DFT results

At the r2SCAN+rVV10 level, a surface Hf atom (bonded to 4 O, and to F of the adsorbate; 0.8 Å below the adsorbate-free surface's top heavy atom) beside reacted HF (split into F (on Hf) and H (on O)) on clean monoclinic HfO$_{2}$(001) surface (surface coverage 0.95 nm⁻²) (remark: the surface is metastable, as it has a lower form; other products may be lower) shows a d$_{min}$(Hf–O) of 1.92 Å, a maximum Hf–O bond length of 2.21 Å and a distance from surface Hf to the bonded F atom of the adsorbate of 1.95 Å.
According to ωB97M-V//ωB97X-D3(BJ), the gas-phase dissociation dmamp⁺ (rearranged) → (CH3)2NCH2C(CH3)2⁺ (rearranged) + O (parent molecule: 1-dimethylamino-2-methyl-2-propoxyl radical) (remark: not checked against measurements) has a reaction energy for dissociation at 0 K of 4.73 eV.
At the rev-vdW-DF2 level, CH$_{2}$NHC adsorbed on the (111) facet of CoSi$_{2}$ with Si as the terminating layer (remark: this method missed its lab check) shows a formation energy w.r.t. CH$_{4}$(g) + NH$_{3}$(g) + H$_{2}$(g) of 2.73 eV.
According to r2SCAN+rVV10, the band of the Si-As stretch of AsH2 bonded to Si (mixed with the motion of the slab's own bonds; one mode per cell) at the reacting site after the step AsH3(g) → AsH2* + H* (at the two atoms of one dimer (bare Si and bare Ge)) on Si(001)-2×1 surface without adsorbates (supercell cross-section 2.4 nm²) (remark: the product may have lower forms) has a ⟨d⟩ of the stretching bonds of 2.381 Å and an interatomic force constant along the bond axis, from the Cartesian Hessian of 8.2 eV/Å².
At the DFT (r2SCAN) level, a Mn atom occupying a Hf lattice site (Mn$_{\mathrm{Hf}}$) in hafnium zirconium oxide HfZrO$_{4}$ in Pc, no. 7 (ordered alloy, ground-state structure in each charge state) (remark: not checked against measurements) shows a relaxation volume of the defect with charge 0 of -3.0 Å³.
According to DFT (r2SCAN), a Zn atom (neighbours O at 1.87, 1.99 and 2.07 Å; H at 1.72 Å; nearest metal Ga at 2.95 Å; 1.72 Å from the defect) at an O vacancy holding one H (charge 0; as H on metal; the missing O was bonded to 1 Ga and 2 Zn; nearest metals Ga at 1.7 Å, Zn at 2.1 Å, In at 2.6 Å, Zn at 3.0 Å and Zn at 3.4 Å) in amorphous-phase InGaZnO$_{4}$ (remark: a learned potential made the glass; this form is never the stable one in HSE06) has a s contribution to the local spin moment in the PAW sphere of 0.004 electrons, an α minus β p-electron population in the atom's PAW sphere of 0.005 electrons and a d component of the site-projected spin magnetisation (PAW sphere) of 0.002 electrons.
At the PBE0-D3(BJ) level, gaseous SiCl4 shows a Si-Cl internuclear distance of 2.02 Å.
At the scalar-relativistic MP2 level, a free pair of neutral yttrium and thallium atoms (lowest state found, head-on (180° c.m. scattering), c.m. energies) (remark: not checked against measurements; lacks spin-orbit coupling, which matters here) shows a r$_{min}$ at 10 eV of 1.855 Å, a r$_{min}$ at 30 eV of 1.565 Å and a r$_{min}$ at 100 eV of 1.245 Å.
According to hybrid DFT (HSE06), V_O near the amorphous-Al$_{2}$O$_{3}$/ZnO(11$\bar{2}$0) interface (3.8 Å into the ZnO from interface 1, total charge +1, reaction: H in the O vacancy → the vacancy + H on a nearby anion) (remark: one path at one site in one model; the products have a lower arrangement; not checked against measurements) has a back-reaction barrier, E$_{b}$,rev of 1.25 eV and a ΔE$_{rxn}$ of 0.78 eV.
According to binary-encounter-Bethe (BEB) theory on Hartree-Fock orbitals with an ωB97M-V threshold, gaseous CuBr (name: copper monobromide) (remark: not checked against measurements; its ionization threshold is unsure; Hartree-Fock's electronic state may differ from DFT's) has a σ$_{ion}$ (total, electron impact, 10 eV) of 0.171 Å², a σ$_{ion}$ (total, electron impact, 12 eV) of 0.999 Å², a σ$_{ion}$ (total, electron impact, 15 eV) of 2.21 Å², a σ$_{ion}$ (total, electron impact, 20 eV) of 3.95 Å², a σ$_{ion}$ (total, electron impact, 30 eV) of 5.98 Å² and a σ$_{ion}$ (total, electron impact, 50 eV) of 7.50 Å².
At the hybrid DFT (HSE06) level, a Mg atom occupying a Sn lattice site (Mg$_{\mathrm{Sn}}$) in tetragonal rutile SnO$_{2}$ (ground-state configuration in each charge state) (remark: the supercell may bias an open shell's anisotropy; not checked against measurements) shows a defect level E(0/-1) − E$_{v}$, hydrostatic strain with ΔV/V₀ = -1.5% of 0.937 eV, a defect level E(0/-1) − E$_{v}$, hydrostatic strain with ΔV/V₀ = +1.5% of 0.952 eV, a CTL (0/-1) referenced to the valence band edge, -2% in-plane biaxial strain on (001) of 0.927 eV, a CTL (0/-1) referenced to the valence band edge, +2% in-plane biaxial strain on (001) of 0.966 eV, a (0/-1) charge transition level above the VBM at -1% strain under uniaxial stress along [100] of 0.946 eV and a (0/-1) charge transition level above the VBM at +1% strain under uniaxial stress along [100] of 0.949 eV.
According to PBE0-D3(BJ)//ωB97X-D3(BJ), the reactant complex of the gas-phase reaction MoH2Cp2 + Si(OSiH3)3 → MoHCp2 + SiH(OSiH3)3 (doublet; second reactant: a molecular model of an E′ centre, which is a threefold Si with an unpaired electron; surface modeled: silica) (remark: not checked against measurements) has a relative enthalpy at 298 K (vs. separated reactants) of -156.1 kJ/mol.
According to ωB97M-V//r2SCAN+rVV10, an inhibitor layer of bis(dimethylamino)dimethylsilane (bound by SiMe2(NMe2)2 + H* → SiC4H12N* + C2H7N) on amorphous SiO$_{2}$ surface bearing 4.1 OH groups per nm² (simulation cell cross-section 1.45 nm²) (remark: r2SCAN+rVV10 missed its lab check on layers' densities and losses; one patch of a glass that a learned potential made; the slab has a lower form) has a differential adsorption reaction energy per molecule, 0 → 0.7 molecules/nm² (negative = exothermic) of -1.41 eV, a differential adsorption reaction energy per molecule, 0.7 → 1.4 molecules/nm² (negative = exothermic) of -0.80 eV, a differential adsorption reaction energy per molecule, 1.4 → 2.1 molecules/nm² (negative = exothermic) of -1.35 eV and a differential adsorption reaction energy per molecule, 2.1 → 2.8 molecules/nm² (negative = exothermic) of -0.66 eV.
At the DFT (r2SCAN) level, a Ga atom (bonded to 4 O; 2.90 Å from the defect) at interstitial H (charge +1; as a hydroxyl; nearest metals In at 2.6 Å, In at 2.7 Å, In at 2.7 Å, Ga at 2.9 Å and In at 3.0 Å) in amorphous oxide with a metal composition of In:Ga:Zn = 10:1:1 (remark: not checked against measurements; a learned potential made the glass; without the cell's charged background, about 0.2 eV higher per unit of positive charge; with the core hole its sign may differ) shows a Ga 1s binding energy shift without final-state effects, relative to the Ga average in the defect-free film of 0.00 eV and a Ga 1s binding energy shift in the initial-state approximation, relative to the same atom without the defect of 0.08 eV.
According to DFT (PBEsol), anatase TiO2 with 6 Zr for Ti in 8 formula units (one quasi-random cell, stress-free, space group P-1) (remark: not checked against measurements) has a min. optical phonon freq. at Γ (24 atoms/cell, no NAC) of 39 cm-1 and a Gamma-point frequency of the top optical branch (24-atom cell, nonanalytic term omitted) of 803 cm-1.
At the ωB97X-D3(BJ) level, gaseous ClF3 (name: chlorine trifluoride) shows an ω$_{harm}$ (mode 1 of 6, numbered by increasing wavenumber) of 338 cm-1, an ω$_{harm}$ (mode 2 of 6, numbered by increasing wavenumber) of 347 cm-1, an ω$_{harm}$ (mode 3 of 6, numbered by increasing wavenumber) of 454 cm-1, an ω$_{harm}$ (mode 4 of 6, numbered by increasing wavenumber) of 566 cm-1, an ω$_{harm}$ (mode 5 of 6, numbered by increasing wavenumber) of 727 cm-1 and an ω$_{harm}$ (mode 6 of 6, numbered by increasing wavenumber) of 806 cm-1.
According to DFT (PBEsol), interstitial C (C$_{\mathrm{i}}$) in anatase (TiO$_{2}$) (ground-state configuration along the migration path) (remark: not checked against measurements) has a ΔV$_{rel}$ (q = +4, E$_{F}$ = E$_{V}$) of 15.4 Å³ and a relaxation volume (charge state +4, electron reservoir at the CBM) of 10.6 Å³.
According to vdW-DF2, atomic O/Ni(111), clean surface (coverage of 1.20 nm⁻²) (remark: the same calculation in r2SCAN+rVV10 missed its lab check) has an electronic adsorption energy ΔE$_{ads}$, exothermic negative of -5.07 eV and an adsorption energy relative to ½ O$_{2}$ of -2.38 eV.
At the RPBE//r2SCAN+rVV10 level, the reaction HF(g) → HF(surface, split or whole) on restructured surface of fluorine-containing amorphous Al$_{2}$O$_{3}$ following uptake of 0.9 HF per nm² (1.11 nm^2 surface supercell) (remark: not checked against measurements; a rebuilt layer, which a real surface needn't reach; one patch of a glass that a learned potential made) shows a mean energy change of the reaction on going from zero to this coverage of -1.26 eV.
According to CCSD(T)//ωB97X-D3(BJ), the electron-induced loss of a singly charged chlorine cation from gas-phase MoOCl$_{3}$ leaving neutral MoOCl$_{2}$ and 2 free electrons (remark: not checked against measurements; some of this molecule's thresholds have a large triples correction) has a thermodynamic energy threshold E$_{thr}$ at 0 K of 16.18 eV.
At the r2SCAN ΔSCF level, an In atom (neighbours O at 2.07, 2.10, 2.12, 2.26 and 2.36 Å; H at 1.87 Å; nearest metal Ga at 3.04 Å; 1.87 Å from the defect) at interstitial H (charge -1; as H on metal; nearest metals In at 1.9 Å, In at 2.0 Å, In at 2.4 Å, Ga at 2.7 Å and Ga at 3.2 Å) in In-Ga-O in the amorphous phase (In:Ga at. ratio 2:1) (remark: not checked against measurements; a learned potential made the glass; usually not the lowest form at this charge; without the cell's charged background, about 0.2 eV higher per unit of positive charge) shows an In 3d XPS binding energy shift vs. the mean over In atoms in the defect-free film of -0.36 eV.
According to hybrid DFT (HSE06), an As atom occupying a N lattice site (As$_{\mathrm{N}}$) in Si$_{2}$CN$_{4}$ in Aea2, no. 41 (substitutional site 8b, coordination number 1 with C ligands, mean bond length at the site 1.21 Å) (remark: this charge state isn't settled) has a closest arsenic–carbon distance, charge state -2 of 1.91 Å and a Δr(As) from the lattice site, q = -2 of 0.59 Å.
At the scalar-relativistic PBE0 level, a free pair of neutral manganese and selenium atoms (lowest electronic state found, relative to the separated-atom limit) (remark: not checked against measurements) shows a two-body interaction energy at 1.2 Å separation of 42.57 eV, a two-body interaction energy at 1.3 Å separation of 26.52 eV, a two-body interaction energy at 1.4 Å separation of 16.03 eV, a two-body interaction energy at 1.5 Å separation of 9.052 eV, a two-body interaction energy at 1.6 Å separation of 4.413 eV and a two-body interaction energy at 1.8 Å separation of -0.573 eV.
At the PBEsol + dilute-defect thermodynamics level, a native Ru interstitial (Ru$_{\mathrm{i}}$) in Ru$_{2}$Al$_{3}$ intermetallic in I4/mmm, no. 139 (remark: not checked against measurements) shows a low-temperature effective formation energy at exact stoichiometry of 6.06 eV.
According to transition-state theory on rev-vdW-DF2//r2SCAN+rVV10, the reaction [C5HF6O2]* + Ru(EtCp)2 → EtCp* + [C5HF6O2]Ru(EtCp) (Ru(EtCp)2 = bis(ethylcyclopentadienyl)ruthenium) at a full inhibitor layer of hexafluoroacetylacetone (enol) (bound by Hhfac + NH2* → C5HO2F6* + NH3; 1.7 per nm²), less one molecule per cell, on amorphous Si3N4 with 4.3 NH2 and 4.3 NH per nm² (1.16 nm² cell, gas at 10 Pa) (remark: not checked against measurements; from a constrained structure, not a true saddle; its edge-sharing tetrahedra may be unusually reactive; one patch of a glass that a learned potential made; the slab has a lower form; with estimated vibrations) has a common logarithm of the forward reaction rate coefficient (per second, from the adsorbed state) at 250 °C of -40.7.
According to DFT (PBEsol), Ce-doped polar orthorhombic HfO$_{2}$ (Pca2₁) with Ce on 6.25% of cation sites (Hf$_{30}$Ce$_{2}$O$_{64}$ SQS (one configuration), (001) film strained biaxially by 0%, collective polarization reversal with role reversal of polar and spacer layers) (remark: not checked against measurements) has an energy barrier for polarization reversal of 68.5 meV per formula unit, an energy difference between the reversed and initial states at fixed dopant positions of 0.0 meV per formula unit and a ferroelectric polarization P$_{s}$ along c, half of the total reversal 2P_s of 51.7 μC/cm².
According to hybrid DFT (HSE06), ZrO$_{2}$:(Al,F) in the polar Pca2₁ phase, 12.5% cation-site Al and 6.25% anion-site F (σ = 0, single SQS configuration, Zr$_{28}$Al$_{4}$O$_{60}$F$_{4}$) (remark: not checked against measurements; the polar phase is strongly distorted; a more distorted form of the stress-free polar phase is lower; the cell is held, and may deform if free) has an ε$_{∞}$ (mean) of 4.35.
According to LAK on r2SCAN geometries, a Zn atom (neighbours O at 1.94, 1.96 and 1.98 Å; nearest metal Ga at 2.80 Å; 1.84 Å from the defect) at an O vacancy (charge +1; the missing O was bonded to 1 Ga and 3 Zn; nearest metals Ga at 1.7 Å, Zn at 1.8 Å, Zn at 2.8 Å, Zn at 2.8 Å and Zn at 3.1 Å) in Ga-Zn-O in the amorphous phase (Ga:Zn at. ratio 1:5) (remark: a learned potential made the glass; this form is never the stable one in HSE06) has a s contribution to the local spin moment in the PAW sphere of 0.022 electrons, an α minus β p-electron population in the atom's PAW sphere of 0.043 electrons and a d component of the site-projected spin magnetisation (PAW sphere) of 0.021 electrons.
According to r2SCAN + Boltzmann transport, D513 Ni2Al3(11-20) roughened by a half-monolayer strip of its own atoms between two straight steps (terraces ~13.9 Å wide, 135 Å² lateral cell) (remark: this method missed its lab check on pure metals) has a 1 − p, with p the Fuchs specularity parameter (0 for specular reflection) of 0.362, a surface-scattering contribution to the resistivity–thickness product per surface, thick-film limit, averaged over current directions of 11.01 μΩ cm nm, a thick-film resistivity increase times thickness per surface for current along [0001], parallel to the steps of 7.28 μΩ cm nm and a (ρ − ρ$_{bulk}$)·t per surface of a thick film (current along [1$\bar{1}$00], ⊥ steps) of 14.62 μΩ cm nm.
According to r2SCAN ΔSCF, an In atom (neighbours O at 2.12, 2.14, 2.15, 2.22 and 2.34 Å; H at 1.80 Å; nearest metal Zn at 3.10 Å; 1.8 Å from the defect) at interstitial H (charge -1; as H on metal; nearest metals In at 1.8 Å, In at 2.2 Å, Ga at 2.9 Å, In at 3.0 Å and Zn at 3.7 Å) in amorphous oxide with a metal composition of In:Ga:Zn = 3:1:1 (remark: not checked against measurements; a learned potential made the glass; usually not the lowest form at this charge; includes a lasting rearrangement of the glass; without the cell's charged background, about 0.2 eV higher per unit of positive charge) has an In 3d XPS binding energy shift vs. the mean over In atoms in the defect-free film of -0.45 eV.
At the r2SCAN with HSE06 band edges level, interstitial Cu (Cu$_{\mathrm{i}}$) in C in Fd$\bar{3}$m, no. 227 (optimal growth conditions for doping, Cu at 0 eV on a chemical-potential scale where the pure element is 0) (remark: a lower state may be missing; an unsure finite-size correction; not checked against measurements) shows a formation energy at the VBM for charge state -3 of 32.58 eV.
At the transition-state theory on r2SCAN+rVV10 (no better than guessing on published processes) level, the initial uptake of bis(cyclopentadienyl)ruthenium after the inhibitor bis(dimethylamino)dimethylsilane (100 Pa; a full layer wherever it stays) on Cu(111) (bare) versus SiOCH, represented by methylated amorphous SiO$_{2}$ with 2.8 Si–CH$_{3}$ and 1.4 OH per nm² (precursor pressure of 10 Pa) (remark: this method missed its lab check on sticking probabilities; first steps on ideal surfaces, not a film's selectivity; one patch of a glass that a learned potential made; the slab may have a lower form; this approach missed its lab check on selectivity; uptake on Cu(111) may be too high) shows a log10 uptake rate on Cu(111) minus log10 uptake rate on SiOCH at 150 °C of 24.7, a log10 uptake rate on Cu(111) minus log10 uptake rate on SiOCH at 250 °C of 19.2 and a log10 uptake rate on Cu(111) minus log10 uptake rate on SiOCH at 350 °C of 15.5.